| Compound | System | Functional | Remark | Result |
|---|---|---|---|---|
| (CH₃)₃CNH₂(ads) on NH-precovered Rh(111) with a NH areal density of 7.9 × 10^14 cm⁻² | 1.01 nm² surface supercell | r2SCAN+rVV10//rev-vdW-DF2 | the same calculation in rev-vdW-DF2 missed its lab check on clean surfaces; the slab's lower magnetic state isn't used | adsorption energy (negative values indicate binding) -0.65 eV |
| silicon (100)-(2×1) with a single fluorine on each dimer atom | etch step (*Si)2(*SiF)Si• + CF4(g) → (*Si)2(*SiF)SiF + CF3(g) (the dangling bond taking F from CF4), surface unit cell of 1.18 nm² | transition-state theory on r2SCAN+rVV10 | this method missed its lab check on barriers; semilocal DFT tends to lower or remove radicals' barriers | common logarithm of the reaction frequency per free site in s⁻¹ at 25 °C, gas supplied at 1 Torr -13.1; common logarithm of the reaction frequency per free site in s⁻¹ at 250 °C, gas supplied at 1 Torr -6.0; common logarithm of the reaction frequency per free site in s⁻¹ at 600 °C, gas supplied at 1 Torr -2.0; log10 k (k in s⁻¹) at 25 °C, starting from the adsorbed state -6.7; log10 k (k in s⁻¹) at 250 °C, starting from the adsorbed state 1.8; log10 k (k in s⁻¹) at 600 °C, starting from the adsorbed state 6.3 |
| o-HfO₂ (Pca2₁, polar) | film orientation (001), biaxial strain -3%, domain state: single, tensor axes: 1 = long axis, 3 = P direction from the fluorite reference | DFT-PBEsol | not checked against measurements | second-order elastic constant C44 96 GPa; second-order elastic constant C55 110 GPa; second-order elastic constant C66 161 GPa |
| reaction Co(tmeda)Cl2* → CoCl2* + tmeda* on Si-terminated CoSi2(111) | tmeda: tetramethylethylenediamine | rev-vdW-DF2 | this method puts whole depositions too far uphill | reaction energy with each species adsorbed separately -1.14 eV |